Relaxed structures from a DFT study of S on As's site at the As core of the 30° Shockley partial in AlAs (F-43m)

They can include metastable forms and reference structures, such as a clean host or a free molecule. Learned potentials proposed many of the starting structures, and made any amorphous part.

The defect in the dipole's cell (Al288As287S, net moment 1 μB), relaxed in r2SCAN:
576
Lattice="21.4726 -19.6914 0.9582 20.3661 19.6914 -0.876 0 0 16.0645" pbc="T T T"
As 12.514 9.417 -0.378
Al 14.851 10.23 -0.255
Al 28.783 10.259 -0.312
As 17.213 6.134 -0.207
As 24.192 6.138 -0.176
Al 19.539 6.948 -0.174
Al 26.504 6.957 -0.231
As 19.515 9.408 -0.186
As 26.478 9.421 -0.233
Al 21.836 10.225 -0.181
As 14.878 12.693 -0.228
Al 17.211 13.511 -0.152
Al 24.154 13.507 -0.173
Al 24.259 3.679 -0.121
As 21.841 12.685 -0.143
As 17.278 15.97 -0.061
As 24.192 15.965 -0.095
Al 15.189 0.392 0.034
Al 22.069 0.401 0.024
Al 19.611 16.806 -0.038
As 12.912 -0.452 0.094
Al 26.908 -2.862 0.221
Al 12.986 -2.892 0.265
As 29.342 -6.954 0.381
As 31.692 -3.598 0.369
Al 10.731 -6.228 0.468
Al 31.671 -6.083 0.472
S 10.736 -3.833 0.464
As 8.41 -6.97 0.597
Al 6.123 -2.872 0.725
Al 34.047 -2.819 0.827
As 6.21 -0.413 0.882
Al 3.952 0.433 0.96
As 41.274 -0.422 1.07
Al 38.976 0.411 1.133
As 34.21 -0.375 1.227
As 4.242 2.882 1.209
Al 6.607 3.667 1.277
As 6.659 6.134 1.373
Al 34.544 3.751 1.477
As 34.584 6.203 1.512
Al 9.002 6.929 1.548
As 32.236 3.023 1.634
Al 11.347 10.265 1.607
As 11.431 2.806 1.664
As 13.704 6.132 1.705
Al 29.955 7.012 1.657
As 29.937 9.463 1.678
Al 13.751 3.669 1.782
Al 27.724 3.684 1.826
As 20.707 6.132 1.841
As 27.664 6.147 1.77
Al 23.025 6.947 1.831
Al 16.035 6.951 1.787
As 16.022 9.412 1.765
As 22.994 9.404 1.823
Al 18.35 10.228 1.82
Al 25.308 10.218 1.785
As 25.298 12.673 1.819
As 30.079 -0.43 1.917
As 18.454 2.859 1.888
As 25.42 2.86 1.891
Al 20.774 3.675 1.9
As 18.367 12.689 1.857
Al 20.69 13.511 1.875
Al 23.066 16.809 1.939
As 9.555 -0.618 1.969
As 23.255 -0.422 2.034
Al 18.601 0.407 2.043
Al 25.562 0.402 2.001
As 20.747 15.971 1.962
As 16.294 -0.414 2.088
Al 11.725 0.384 2.073
As 18.759 -16.817 2.21
Al 21.075 -15.988 2.172
As 21.144 -13.527 2.248
Al 21.141 -6.149 2.247
As 21.076 -3.692 2.175
Al 16.41 -2.866 2.189
Al 23.395 -2.876 2.179
Al 16.528 -12.691 2.308
Al 23.468 -12.709 2.256
As 16.533 -10.234 2.331
As 23.492 -10.247 2.282
Al 18.847 -9.422 2.284
Al 25.821 -9.434 2.325
As 18.823 -6.964 2.265
As 25.813 -6.973 2.294
Al 14.185 -6.164 2.342
As 14.09 -3.706 2.284
As 28.097 -3.69 2.269
Al 30.421 -2.832 2.305
Al 32.211 0.669 2.302
Al 11.884 -9.429 2.448
Al 28.141 -6.149 2.364
As 30.497 -10.281 2.465
As 11.869 -6.959 2.478
As 32.841 -6.947 2.512
Al 9.538 -2.948 2.484
Al 7.235 -6.208 2.632
Al 35.184 -6.158 2.728
As 7.258 -3.766 2.678
As 35.241 -3.697 2.816
Al 37.595 -2.885 2.912
Al 7.519 0.383 2.855
As 2.848 -0.419 2.973
Al 0.554 0.419 3.032
As 37.816 -0.43 3.118
Al 35.515 0.374 3.217
As 7.81 2.818 3.285
As 35.664 2.858 3.445
Al 33.428 7.007 3.534
Al 10.177 3.585 3.603
As 10.18 6.072 3.588
As 12.513 9.415 3.638
Al 31.142 3.826 3.674
As 31.101 6.262 3.661
Al 12.508 6.938 3.69
Al 28.776 10.24 3.706
As 14.945 2.855 3.828
As 28.887 2.86 3.823
As 17.212 6.133 3.81
As 24.19 6.134 3.837
Al 19.538 6.948 3.843
Al 26.501 6.955 3.783
As 19.516 9.408 3.829
As 26.469 9.412 3.782
Al 14.848 10.233 3.762
Al 21.837 10.226 3.836
As 14.87 12.699 3.79
Al 24.162 13.509 3.845
As 21.946 2.856 3.916
Al 17.275 3.676 3.879
Al 24.255 3.675 3.892
As 21.846 12.687 3.872
Al 17.204 13.512 3.867
As 24.218 15.972 3.919
As 19.79 -0.42 4.044
As 26.689 -0.422 4.042
Al 22.091 0.401 4.029
Al 28.993 0.381 3.962
As 17.261 15.972 3.964
Al 19.593 16.805 3.982
Al 15.098 0.408 4.079
As 22.223 -16.811 4.174
Al 17.6 -15.995 4.232
Al 24.555 -15.985 4.181
As 17.586 -3.695 4.194
As 24.574 -3.698 4.209
Al 19.9 -2.874 4.168
Al 26.897 -2.87 4.244
As 12.776 -0.425 4.182
As 17.668 -13.529 4.3
As 24.628 -13.524 4.266
Al 19.984 -12.707 4.263
Al 26.965 -12.714 4.328
As 20.002 -10.245 4.29
As 26.997 -10.247 4.345
Al 15.373 -9.427 4.348
Al 22.323 -9.428 4.286
As 15.351 -6.972 4.335
As 22.307 -6.968 4.264
Al 17.661 -6.15 4.271
Al 24.632 -6.156 4.288
Al 12.961 -2.871 4.309
As 13.061 -10.234 4.428
Al 29.333 -9.426 4.449
As 29.346 -6.949 4.396
As 31.706 -3.589 4.381
Al 10.693 -6.173 4.509
Al 31.676 -6.078 4.486
As 10.67 -3.704 4.507
As 8.395 -7.001 4.619
Al 6.17 -2.894 4.742
Al 34.085 -2.85 4.83
As 6.372 -0.433 4.879
Al 32.28 0.669 4.89
Al 4.057 0.418 4.969
As 41.215 -0.422 5.097
Al 38.918 0.413 5.167
As 4.259 2.875 5.222
As 34.419 -0.441 5.261
Al 6.611 3.677 5.279
As 6.661 6.142 5.382
Al 34.566 3.758 5.474
As 34.59 6.209 5.524
Al 9.004 6.935 5.56
Al 11.347 10.267 5.621
As 11.394 2.787 5.698
As 32.278 3.001 5.654
As 13.694 6.119 5.725
Al 29.948 7.012 5.689
As 29.936 9.456 5.7
Al 13.738 3.652 5.804
Al 27.713 3.683 5.816
As 27.657 6.145 5.783
Al 16.029 6.944 5.803
Al 23.027 6.945 5.846
As 16.019 9.407 5.779
As 22.992 9.402 5.839
Al 18.348 10.224 5.834
Al 25.305 10.212 5.802
As 25.294 12.667 5.84
As 18.466 2.862 5.901
As 25.411 2.857 5.904
Al 20.782 3.677 5.915
As 20.71 6.133 5.856
As 18.367 12.685 5.87
Al 20.69 13.509 5.888
Al 23.065 16.81 5.946
As 30.275 -0.363 5.96
Al 18.633 0.41 6.035
Al 25.529 0.4 6.031
As 20.747 15.969 5.969
As 16.341 -0.421 6.051
As 23.232 -0.426 6.059
As 18.743 -16.815 6.228
Al 21.063 -15.985 6.189
As 21.069 -3.693 6.191
Al 16.443 -2.875 6.205
Al 23.388 -2.879 6.196
Al 11.651 0.384 6.245
As 21.138 -13.524 6.265
Al 16.532 -12.687 6.322
Al 23.463 -12.701 6.273
As 16.531 -10.231 6.349
As 23.492 -10.24 6.298
Al 18.845 -9.42 6.301
Al 25.823 -9.426 6.342
As 18.82 -6.963 6.283
As 25.82 -6.962 6.311
Al 14.189 -6.173 6.349
Al 21.137 -6.15 6.265
As 14.148 -3.718 6.282
As 28.122 -3.668 6.282
Al 30.451 -2.794 6.318
Al 28.151 -6.133 6.379
As 30.497 -10.278 6.48
Al 11.895 -9.466 6.453
As 11.892 -7.023 6.453
As 32.838 -6.945 6.529
Al 7.234 -6.22 6.65
Al 9.536 -3.011 6.63
As 7.235 -3.775 6.734
Al 35.18 -6.156 6.754
As 35.228 -3.695 6.858
Al 37.58 -2.877 6.941
As 2.849 -0.415 6.942
Al 0.557 0.421 7.015
Al 7.356 0.437 6.985
As 9.537 -0.606 7.249
As 37.763 -0.417 7.175
Al 35.463 0.438 7.304
As 7.778 2.858 7.311
As 35.659 2.9 7.474
Al 10.165 3.608 7.631
As 10.173 6.087 7.606
Al 33.427 6.996 7.555
Al 31.12 3.757 7.667
As 31.111 6.209 7.669
Al 12.507 6.943 7.707
As 12.513 9.419 7.653
Al 28.768 10.232 7.721
As 14.968 2.86 7.838
As 28.852 2.882 7.83
As 17.218 6.142 7.824
Al 26.498 6.944 7.801
As 19.515 9.41 7.846
As 26.465 9.401 7.799
Al 14.851 10.23 7.777
As 14.878 12.694 7.804
Al 29.026 0.432 7.913
As 21.948 2.855 7.936
Al 17.288 3.687 7.889
Al 24.259 3.674 7.911
As 24.187 6.131 7.856
Al 19.543 6.952 7.858
Al 21.835 10.224 7.852
As 21.836 12.683 7.889
Al 17.21 13.51 7.881
Al 24.149 13.5 7.86
As 24.177 15.959 7.94
As 26.725 -0.414 8.031
As 17.277 15.97 7.972
Al 19.61 16.806 7.998
As 12.995 -0.461 8.13
As 19.772 -0.417 8.071
Al 15.24 0.418 8.058
Al 22.077 0.4 8.056
As 22.223 -16.81 8.183
Al 24.556 -15.983 8.19
As 17.596 -3.693 8.224
As 24.578 -3.692 8.223
Al 19.905 -2.872 8.192
Al 17.604 -15.986 8.256
As 17.668 -13.522 8.32
As 24.628 -13.523 8.277
Al 19.984 -12.703 8.282
Al 26.965 -12.718 8.343
As 20.002 -10.241 8.307
Al 22.324 -9.425 8.303
As 22.309 -6.965 8.28
Al 17.656 -6.15 8.292
Al 24.635 -6.151 8.303
Al 13.016 -2.921 8.303
Al 26.905 -2.864 8.253
As 26.996 -10.25 8.361
Al 15.366 -9.43 8.367
As 15.345 -6.973 8.356
As 29.342 -6.951 8.413
As 31.692 -3.597 8.401
As 13.054 -10.243 8.458
Al 29.331 -9.428 8.464
Al 10.743 -6.308 8.497
Al 31.671 -6.082 8.504
As 10.78 -3.897 8.503
As 8.403 -7.017 8.63
Al 6.108 -2.896 8.757
Al 34.047 -2.818 8.859
As 6.151 -0.427 8.913
Al 3.908 0.444 9.003
As 41.263 -0.422 9.105
Al 38.967 0.412 9.166
As 4.235 2.888 9.244
As 34.211 -0.373 9.26
Al 6.598 3.683 9.315
As 6.654 6.146 9.409
Al 34.543 3.753 9.513
As 34.582 6.205 9.552
Al 9 6.937 9.583
Al 11.347 10.267 9.639
As 11.443 2.821 9.689
As 32.235 3.023 9.669
As 13.709 6.141 9.737
Al 29.953 7.004 9.69
As 29.939 9.45 9.709
As 9.601 -0.614 9.8
Al 13.766 3.681 9.81
As 27.662 6.141 9.803
Al 16.04 6.956 9.82
As 16.024 9.416 9.798
Al 25.308 10.218 9.815
As 25.302 12.675 9.85
As 18.462 2.863 9.919
As 25.419 2.857 9.925
Al 20.78 3.678 9.932
Al 27.723 3.679 9.86
As 20.709 6.135 9.873
Al 23.026 6.948 9.864
As 22.994 9.405 9.855
Al 18.352 10.23 9.853
As 18.367 12.69 9.89
Al 20.69 13.511 9.909
As 30.079 -0.429 9.951
Al 25.562 0.4 10.035
As 20.748 15.97 9.998
Al 23.068 16.806 9.979
As 16.326 -0.416 10.11
As 23.255 -0.423 10.07
Al 11.795 0.406 10.056
Al 18.623 0.411 10.074
As 18.755 -16.815 10.242
Al 21.07 -15.985 10.205
As 21.075 -3.692 10.212
Al 16.446 -2.871 10.231
Al 23.395 -2.877 10.214
As 21.141 -13.524 10.28
Al 16.526 -12.69 10.342
Al 23.465 -12.706 10.29
As 23.49 -10.245 10.314
Al 18.845 -9.421 10.319
As 18.822 -6.963 10.3
As 25.811 -6.971 10.327
Al 21.14 -6.148 10.281
As 14.151 -3.715 10.322
As 28.096 -3.689 10.301
Al 30.42 -2.831 10.338
Al 32.211 0.67 10.335
As 16.53 -10.233 10.367
Al 25.819 -9.432 10.359
Al 14.187 -6.171 10.374
Al 28.14 -6.148 10.397
Al 9.57 -3.013 10.439
As 30.496 -10.276 10.498
Al 11.896 -9.464 10.493
As 11.891 -7.02 10.517
As 32.84 -6.945 10.544
Al 7.241 -6.204 10.647
As 7.262 -3.755 10.714
Al 35.184 -6.157 10.76
As 35.241 -3.696 10.849
Al 7.503 0.407 10.803
Al 37.595 -2.885 10.946
As 2.824 -0.422 11.01
Al 0.537 0.421 11.068
As 37.814 -0.43 11.153
Al 35.513 0.374 11.251
As 7.823 2.821 11.306
As 35.663 2.858 11.479
Al 10.193 3.596 11.634
As 10.183 6.079 11.617
Al 33.428 7.008 11.582
Al 31.142 3.826 11.709
As 31.101 6.262 11.698
Al 12.512 6.942 11.723
As 12.515 9.418 11.671
Al 28.776 10.242 11.73
As 17.216 6.137 11.842
Al 26.502 6.956 11.814
As 26.471 9.413 11.813
Al 14.849 10.236 11.795
As 14.87 12.701 11.823
As 14.953 2.861 11.856
As 28.887 2.861 11.857
Al 17.281 3.68 11.908
Al 24.255 3.676 11.925
As 24.191 6.135 11.87
Al 19.542 6.951 11.875
As 19.519 9.411 11.862
Al 21.84 10.228 11.868
As 21.851 12.69 11.905
Al 17.204 13.512 11.901
Al 24.167 13.513 11.873
Al 28.993 0.381 11.996
As 21.947 2.857 11.95
As 17.262 15.972 11.996
As 24.236 15.975 11.958
Al 19.594 16.805 12.017
As 19.791 -0.418 12.085
As 26.689 -0.422 12.077
Al 15.119 0.413 12.081
Al 22.092 0.402 12.066
As 22.219 -16.809 12.206
Al 24.552 -15.982 12.218
As 17.595 -3.694 12.248
As 24.574 -3.697 12.244
Al 19.907 -2.873 12.212
As 12.807 -0.431 12.155
Al 17.599 -15.995 12.266
As 17.668 -13.528 12.335
As 24.627 -13.522 12.3
Al 19.983 -12.707 12.297
As 20.001 -10.244 12.323
Al 22.323 -9.427 12.32
As 22.307 -6.968 12.298
Al 24.632 -6.155 12.322
Al 17.663 -6.15 12.31
Al 12.97 -2.881 12.304
Al 26.897 -2.869 12.278
Al 26.963 -12.713 12.367
As 26.997 -10.246 12.379
Al 15.374 -9.427 12.387
As 15.353 -6.972 12.374
As 29.345 -6.948 12.429
As 31.706 -3.589 12.413
As 13.061 -10.233 12.489
Al 29.332 -9.426 12.483
Al 10.698 -6.175 12.499
Al 31.676 -6.078 12.519
As 10.679 -3.707 12.526
As 8.398 -6.998 12.64
Al 6.192 -2.886 12.771
Al 34.084 -2.85 12.863
As 6.392 -0.424 12.862
Al 32.28 0.668 12.924
Al 4.069 0.415 12.979
As 41.213 -0.422 13.136
Al 38.917 0.413 13.203
As 4.265 2.871 13.25
As 34.418 -0.442 13.295
Al 6.622 3.662 13.317
As 6.666 6.131 13.413
Al 34.566 3.756 13.511
As 34.592 6.207 13.565
Al 9.006 6.93 13.595
As 11.412 2.804 13.717
As 32.279 3.001 13.688
Al 29.949 7.022 13.722
As 29.935 9.47 13.731
Al 11.347 10.267 13.655
Al 13.745 3.661 13.834
Al 27.714 3.688 13.849
As 13.701 6.125 13.757
As 27.659 6.152 13.816
Al 16.033 6.948 13.835
As 16.022 9.41 13.811
Al 25.31 10.217 13.832
As 18.461 2.861 13.935
As 25.412 2.861 13.938
Al 20.779 3.676 13.949
As 20.71 6.133 13.889
Al 23.028 6.947 13.879
As 22.996 9.405 13.872
Al 18.351 10.227 13.867
As 18.371 12.687 13.902
As 25.299 12.673 13.871
Al 20.693 13.511 13.92
As 30.275 -0.363 13.993
As 20.754 15.971 14.002
Al 23.074 16.812 13.977
As 16.316 -0.418 14.086
As 23.231 -0.424 14.096
Al 18.617 0.408 14.07
Al 25.529 0.402 14.065
Al 21.063 -15.986 14.223
As 21.073 -3.693 14.232
Al 16.425 -2.869 14.245
Al 23.391 -2.877 14.233
Al 11.647 0.384 14.167
As 18.744 -16.815 14.26
As 21.139 -13.524 14.298
Al 23.463 -12.701 14.307
As 23.493 -10.24 14.331
Al 18.848 -9.421 14.337
As 18.822 -6.963 14.32
As 25.821 -6.963 14.344
Al 21.14 -6.149 14.3
As 14.111 -3.712 14.319
As 28.123 -3.668 14.314
Al 16.533 -12.687 14.358
As 16.534 -10.231 14.386
Al 25.823 -9.426 14.377
Al 14.192 -6.167 14.382
Al 28.152 -6.133 14.413
Al 30.451 -2.795 14.35
As 30.498 -10.281 14.512
Al 11.885 -9.43 14.5
As 11.873 -6.962 14.497
As 32.838 -6.945 14.561
Al 9.555 -2.96 14.598
Al 7.236 -6.209 14.665
Al 35.18 -6.157 14.787
As 7.274 -3.767 14.778
As 35.228 -3.695 14.89
Al 37.58 -2.878 14.973
As 9.606 -0.604 15.006
As 2.872 -0.415 14.967
Al 0.574 0.419 15.045
Al 7.426 0.402 14.979
As 37.765 -0.419 15.21
Al 35.464 0.435 15.338
As 7.794 2.834 15.339
As 35.663 2.895 15.507
As 10.177 6.077 15.637
Al 33.425 7.007 15.588
Al 10.172 3.592 15.66
Al 31.12 3.762 15.699
As 31.111 6.215 15.701
Al 12.507 6.94 15.739
Al 29.027 0.434 15.945
As 14.952 2.843 15.873
As 28.853 2.886 15.862
Al 17.274 3.676 15.923
As 21.947 2.858 15.969
As 19.759 -0.415 16.106
As 26.726 -0.412 16.063
As 22.23 -16.811 16.214
Al 24.563 -15.988 16.221
Al 19.897 -2.87 16.225
Al 17.607 -15.988 16.289
As 24.632 -13.527 16.308
Al 19.986 -12.705 16.315
As 20.006 -10.243 16.339
Al 22.327 -9.426 16.336
As 22.312 -6.966 16.313
Al 24.637 -6.151 16.336
Al 17.656 -6.148 16.325
As 17.582 -3.69 16.258
As 24.583 -3.692 16.256
As 17.671 -13.524 16.352
Al 26.97 -12.725 16.375
As 26.999 -10.255 16.393
Al 15.368 -9.425 16.401
As 15.341 -6.966 16.39
As 13.05 -10.224 16.492
Al 29.332 -9.431 16.497
